4H-SiC (P63mc), interstitial N, 4H polytype, charge +2, spin 1/2, about Cs symmetry, nucleus: Si with 4 C at 1.84 to 1.90 Å, 2.67 Å from the atom with the most spin by PBEsol on HSE06 geometries => spin density integrated over the atom's Voronoi cell 0.054 electrons
amorphous SiO2 with 4.1 OH/nm², reaction O-H* + Ru(C6H6)(chd) → O-Ru(C6H6)(chd·H)* (Ru(C6H6)(chd) = (benzene)(1,3-cyclohexadiene)ruthenium) at a full inhibitor layer of acetic acid (bound by AcOH + OH* → C2H3O2* + H2O; 3.4 per nm²), 1.45 nm² cell by r2SCAN+rVV10 (remark: not checked against measurements; a spectator ligand has slipped on or left its metal; one patch of a glass that a learned potential made; the slab has a lower form) => apparent barrier (transition state vs. separated reactants) 1.92 eV, activation barrier relative to the adsorbed state 2.66 eV, E_TS(inhibited) − E_TS(uninhibited), each at its best site 2.25 eV, E(adsorbed products) − E(separated reactants) 0.58 eV
CH2CCHC(ads) → CHCCHC(ads) + H(ads) on the Rh(111) surface by harmonic transition-state theory on RPBE//rev-vdW-DF2 => decadic logarithm of the forward rate coefficient in s⁻¹ at 200 °C 5.6, decadic logarithm of the forward rate coefficient in s⁻¹ at 300 °C 7.0, decadic logarithm of the forward rate coefficient in s⁻¹ at 400 °C 8.0, log10 of the site-normalized backward rate constant in s⁻¹ at unit coverages, 300 °C 6.7
TiReSi (P-62m), r2SCAN structure by hybrid DFT (HSE06) => a-axis ρ₀λ figure of merit in the constant-mean-free-path approximation 59.5 ×10⁻¹⁶ Ω m², ρλ along the c axis at constant λ 20.7 ×10⁻¹⁶ Ω m², resistivity times electron mean free path (same λ for all states, from the directional mean of the conductivity) 36.6 ×10⁻¹⁶ Ω m²
wurtzite AlN with Mg and Hf substituting for 12.5% and 12.5% of all cations, respectively, and occupying entire [0001] cation columns, stress-free, Al36Mg6Hf6N48 cell by hybrid DFT (HSE06) (remark: the same calculation in r2SCAN+rVV10 missed its lab check) => ordinary component of the high-frequency dielectric tensor, E ⊥ c 4.45, electronic dielectric constant along [0001] 4.66
Ta(CH3)2(NH3)Cl2* → Ta(CH3)(NH3)Cl2* + CH3* on the N-terminated ε-TaN(10-11) surface by rev-vdW-DF2 (remark: this method missed its lab check) => transition-state energy relative to the adsorbed reactant 0.45 eV
CH3C(CH)OH(ads) → CH3C(C)OH(ads) + H(ads) on the Cu(111) surface by optB88-vdW//rev-vdW-DF2 (remark: not checked against measurements) => energy change of the surface reaction, each species adsorbed on its own 0.28 eV
O-site N dopant in low-density a-InGaZnO4 (4.75 g/cc), at an O site originally bonded to Ga at 1.88 Å, Zn at 2.01 Å, In at 2.26 Å, In at 2.45 Å by DFT (r2SCAN) (remark: a learned potential made the glass; not checked against measurements, and a related check on crystals missed; one site in one model) => reaction energy for filling the oxygen vacancy with ½N2 (charge state 0 → -1, Fermi level at the CBM, negative if favorable) -0.63 eV, reaction energy for filling the oxygen vacancy with ½N2 (charge state +2 → -1, Fermi level at the CBM, negative if favorable) -0.39 eV
monoclinic zirconia (P2_1/c), Sb substituting for Zr (Sb_Zr), in the growth that favours it most, with chemical potentials relative to the elements of -0.57 eV for Sb and -7.32 eV for Zr by r2SCAN with HSE06 band edges (remark: not checked against measurements) => formation energy in the +1 charge state with the Fermi level at the valence band maximum -2.08 eV, formation energy in the 0 charge state with the Fermi level at the valence band maximum 1.33 eV, formation energy in the -1 charge state with the Fermi level at the valence band maximum 4.26 eV, ΔH_f (E_F = E_VBM + E_g/2) 0.52 eV
monoclinic hafnium oxide (P2_1/c), Nb–vacancy complex (Nb_Hf–V_O), on the O site with 4 Hf neighbours at a mean 2.20 Å, net spin 1 μB at charge 0 and 2 μB at charge -1 by DD-r2SCAN (remark: such barriers missed their lab check, and real ones can be far lower) => classical barrier for electron capture at charge state 0 (configuration-coordinate diagram) 0.20 eV, ΔE_b for e⁻ capture (Marcus), initial charge state 0 0.18 eV
an isolated pair of neutral Cl and Hg atoms, lowest electronic state found, classical scattering by the repulsive part of the potential, Cl striking Hg at rest, by laboratory energy by scalar-relativistic r2SCAN (remark: not checked against measurements) => S_n(E = 118 eV) 131 eV Å², S_n(E = 353 eV) 244 eV Å², S_n(E = 1177 eV) 445 eV Å², S_n(E = 3530 eV) 684 eV Å²
dissociation of adsorbed CH3N(CH2)CHCHN(CH2)CH3 into adsorbed CH3N(CH2)CHCHN(CH2)CH2 and an adsorbed H atom on Ni-terminated δ-Ni2Si(100) (axes b < a < c) by harmonic transition-state theory on rev-vdW-DF2 (remark: this method missed its lab check on barriers) => decadic logarithm of the forward rate coefficient in s⁻¹ at 200 °C 2.5, decadic logarithm of the forward rate coefficient in s⁻¹ at 300 °C 4.3, decadic logarithm of the forward rate coefficient in s⁻¹ at 400 °C 5.6, log10 of the site-normalized backward rate constant in s⁻¹ at unit coverages, 300 °C 8.2
gas-phase DEA reaction AlH2(NH2) + e⁻ → AlH(NH2)⁻ + H by B2GP-PLYP-D3(BJ)//ωB97X-D3(BJ) (remark: not checked against measurements) => reaction threshold energy from thermochemistry at 0 K 2.73 eV
H at an interstitial site in amorphous In-Ga-Zn oxide (In:Ga:Zn = 2:1:1 at. ratio), charge +1, as a hydroxyl whose O is bonded to Zn at 2.02 Å, Zn at 2.09 Å, In at 2.17 Å, with the next O 1.68 Å from H by DFT (r2SCAN) (remark: a learned potential made the glass; this method's wavenumbers just missed their lab check) => calculated harmonic O-H stretch frequency 3092 cm-1, d(O–H) 0.996 Å, net charge on H by Bader partitioning 0.61 e
H atom loss from gaseous GaHI to form GaI by CCSD(T)//ωB97X-D3(BJ) (remark: not checked against measurements) => bond dissociation energy D_0 1.03 eV
CHCHCHCCH* on Si-terminated NbSi2(10-12) by RPBE//rev-vdW-DF2 (remark: the same calculation in rev-vdW-DF2 missed its lab check) => formation energy with CH4(g) and H2(g) as reference states 6.54 eV
bare Mo(110), reaction Mo(PhEt)2 → Mo(PhEt)* + PhEt* (Mo(PhEt)2 = bis(ethylbenzene)molybdenum) at a full inhibitor layer of aniline (bound by aniline → C6H6N* + ½ H2; 2.6 per nm²), 1.54 nm² cell, gas at 10 Pa by transition-state theory on rev-vdW-DF2//r2SCAN+rVV10 (remark: not checked against measurements; a structure isn't fully relaxed; from a constrained structure, not a true saddle; its electronic state is in doubt; the final products' energy is unknown; the inhibitors move aside, over an unknown barrier; with estimated vibrations) => log10(r_net / s⁻¹) per site at 150 °C, competing reactions neglected -66.4, log10(r_net / s⁻¹) per site at 250 °C, competing reactions neglected -53.9, log10(r_net / s⁻¹) per site at 350 °C, competing reactions neglected -45.4
pristine W(110), ordered monolayer of the phosphonic acid C10H6F17O3P (R-PO(OH)2 → RPO3* + H2, R = 1H,1H,2H,2H-perfluorodecyl) by optB88-vdW on rev-vdW-DF2 geometries (remark: not checked against measurements; a small difference, which magnifies errors) => ΔE_rxn per additional molecule for a coverage change from 2.36 to 2.83 nm⁻² (exothermic if negative) -4.8 eV, ΔE_rxn per additional molecule for a coverage change from 2.83 to 3.54 nm⁻² (exothermic if negative) -4.8 eV
gas-phase dissociation AlMe3(OMe2) → AlMe2(OMe2) + CH3 by ωB97M-V//ωB97X-D3(BJ) (remark: not checked against measurements) => bond dissociation energy D_0 3.83 eV
β-Si3N4 (P63/m), Ti on Si's site next to interstitial H, charge -1, Cs symmetry, local vibrational mode: the 2nd highest of 8 by PBEsol at r2SCAN's lattice => harmonic wavenumber 1612 cm-1
Al8Mo3 (C2/m), 0.2 at.% excess Mo, cell with β = 101° by PBEsol + transition-state theory with r2SCAN vibrations (remark: the same calculation in r2SCAN missed its lab check on diffusion in compounds; a lower path may exist) => diffusion activation energy Q of Al along [010] for net transport, not tracer diffusion, at 300 °C 2.30 eV, lg D of Al parallel to b at 100 °C, mass-transport diffusivity rather than tracer diffusivity, D in cm² s⁻¹ -33.3, lg D of Al parallel to b at 300 °C, mass-transport diffusivity rather than tracer diffusivity, D in cm² s⁻¹ -22.5, lg D of Al parallel to b at 400 °C, mass-transport diffusivity rather than tracer diffusivity, D in cm² s⁻¹ -19.5
substitutional F at the O site in a-InGaZnO with In:Ga:Zn = 2:1:2, charge +1, as a fluoride ion, with F bonded to Ga at 1.94 Å, Zn at 2.24 Å, Zn at 2.38 Å, Zn at 2.46 Å by DFT (r2SCAN) (remark: a learned potential made the glass) => largest harmonic vibrational wavenumber with only the defect atoms free to move 371 cm-1, Bader charge on that F atom -0.80 e
Si(001) surface with a 2×1 surface unit cell and H termination, reaction GeCl4(g) + H* → GeCl3* + HCl(g) (exchange with a surface group; the two bonds swap partners) at a surface Si atom, 2.36 nm² cell by rev-vdW-DF2//r2SCAN+rVV10 (remark: not checked against measurements) => E_ads of the unreacted molecule (negative = bound) -0.32 eV, energy of reaction between isolated reactants and isolated products -0.36 eV, ΔE_rxn from the separated reactants to the adsorbed products, prior to desorption -0.51 eV, E_des (product) 0.15 eV
gas-phase dissociation AlMe2(SiH3) → AlMe(SiH3) + CH3 by CCSD(T)//ωB97X-D3(BJ) (remark: not checked against measurements) => bond dissociation energy D_0 3.45 eV
amorphous InGaZnO_x (In/Ga/Zn molar ratio 2/3/1), O atom (bonded to 1 In and 2 Ga; 3.58 Å from the defect) at interstitial H (charge +1; as a hydroxyl; nearest metals Ga at 2.4 Å, Ga at 2.5 Å, Ga at 2.8 Å, Ga at 2.8 Å and In at 3.2 Å) by DFT (r2SCAN) (remark: such values missed their lab check; a learned potential made the glass) => ¹⁷O quadrupole coupling C_Q (eQV_zz/h) 6.37 MHz, EFG asymmetry parameter η 0.25
binding of C4H4O5²⁻ to [In(H2O)6]³⁺ in water to give [In(C4H4O5)(H2O)3]⁺ and 3 H2O, ligand, in any protonation state: L-malate by ωB97M-V/SMD//B3LYP-D4 with 12 explicit outer waters plus a DLPNO-CCSD(T) correction found without them (remark: the same calculation in ωB97M-V/SMD missed its lab check; the method's mean absolute error on like measurements is 2.3 log units) => base-10 logarithm of the binding constant K at 25 °C 11.7
gaseous Ti(C5Me5), name: (pentamethylcyclopentadienyl)titanium by r2SCAN-D4//ωB97X-D3(BJ) (remark: not checked against measurements; a ground state's spin is unsure) => ionization energy without geometry relaxation 5.16 eV, adiabatic IE 5.11 eV, vertical electron affinity EA_v 0.29 eV, adiabatic electron affinity 0.32 eV, negative-ion vertical detachment energy 0.33 eV
Al(CH3)Cl2* on Al-terminated Al3Ti(110) by detailed balance with unit sticking on r2SCAN+rVV10//rev-vdW-DF2 (remark: the same calculation in rev-vdW-DF2 missed its lab check on binding energies) => log10(k_des/s⁻¹) at 200 °C -2.3, log10(k_des/s⁻¹) at 300 °C 1.0, log10(k_des/s⁻¹) at 400 °C 3.3
Al(C2H5)3 on the mixed aluminum/cobalt-terminated CoAl (110) surface by rev-vdW-DF2 (remark: some starts fell apart, so it may be short-lived) => nearest surface Co distance from adsorbate Al 2.46 Å, shortest Al(adsorbate)–Al(surface) bond length 2.85 Å, nearest surface Co distance from adsorbate C 2.11 Å, d_max(Al-C) within the adsorbate 2.46 Å, d(Al–H) in the adsorbate 2.02 Å, internal C-C bond length of the adsorbate 1.54 Å
electron-induced ion-pair dissociation of gaseous HfF3(NH3) into NH3⁺ and HfF3⁻ by PBE0-D3(BJ)//ωB97X-D3(BJ) (remark: not checked against measurements) => reaction threshold energy from thermochemistry at 0 K 9.78 eV
rutile-phase TiO2 containing 2 Ga in place of Ti and 1 vacant O site per 8 formula units, lowest arrangement found, stress-free, space group P1, the ideal rutile cell's axes a ≤ b by r2SCAN+rVV10 (remark: this method missed its lab check; functionals disagree on whether it's polar; the cell is polar, so this may be a frozen ferroelectric's response; undoped rutile TiO2 comes out much too soft) => frequency of the soft mode polarized along a 24 cm-1, frequency of the b-polarised soft phonon 24 cm-1, frequency of the soft mode polarized along c 139 cm-1, ratio of the soft-mode dielectric strength to the ionic permittivity along a 0.67, soft-mode dielectric strength normalised to the sum over all polar phonons (E ∥ b) 0.67, ratio of the soft-mode dielectric strength to the ionic permittivity along c 0.16
AlN (P63mc), Ge on N's site at the I2 stacking fault on (0001), charge -1 by HSE06 on r2SCAN geometries (remark: not checked against measurements) => dopant segregation energy at the site closest to the fault plane, taken from the side of the polar fault with the lower dopant energy, negative values meaning segregation is favored -0.040 eV, dopant segregation energy at the most favorable site near the fault, taken from the side of the polar fault with the lower dopant energy, negative values meaning segregation is favored -0.185 eV